* elemental silicon, substitutional germanium (Ge$_{Si}$), zero net charge: PBEsol distance from Ge to Si (the 4 nearest Si) 2.39 Å, stretching force constant between Ge and Si (the 4 nearest Si) 7.6 eV/Å²
* zinc-blende GeSi (space group F-43m), ordered model: HSE06 distance from Ge to Si (the 4 nearest Si) 2.40 Å, stretching force constant between Ge and Si (the 4 nearest Si) 7.7 eV/Å²
* 3C-SiC (space group F-43m), Ge on C's site, charge +2, 2 unpaired electrons: PBEsol (remark: rough, as its electronic state depends on the k-points) distance from Ge to Si (the 3 nearest Si) 2.22 Å, stretching force constant between Ge and Si (the 3 nearest Si) 12.0 eV/Å², distance from Ge to Si (the 4th nearest Si) 2.23 Å, stretching force constant between Ge and Si (the 4th nearest Si) 13.5 eV/Å²